First-principles data

V2FePd5 (space group I4/mmm) by HSEsol (remark: doubtful: the run may have ended in a false, metastable or unconverged electronic or spin state) → magnetization M 0.52 μB/atom